Task: estimate the TM result for hexagonal ScV3B8 in P6/mmm.
Answer: density of states within about 0.4 eV of the Fermi level 0.301 states/eV per atom

Q: What does r²SCAN-L give for rhombohedral Hf2TaV3N6 in R32 (using the Hf2TaNb3N6 cell parameters)?
A: The density of states within about 0.4 eV of the Fermi level is 0.502 states/eV per atom.

Task: estimate the r²SCAN+SOC result for orthorhombic BaZn2AlGe in Fmm2.
Answer: density of states within about 0.4 eV of the Fermi level 0.302 states/eV per atom

Task: estimate the vdW-DF2 result for rhombohedral Ta2CrCo3 in R-3m.
Answer: density of states within about 0.4 eV of the Fermi level 1.444 states/eV per atom